DFT results

Within PBE0-D3(BJ), the gas-phase reaction OsCp2 → OsCp + Cp is found to have an Os-C bond length to the leaving ligand in the reactant of 2.174 angstrom, a total Mayer-Wiberg bond order to the leaving ligand of 1.90, a q_Bader(LG), reactant (LG = leaving group) of -0.36 e and an electronic bond dissociation energy without fragment relaxation of 714 kJ/mol.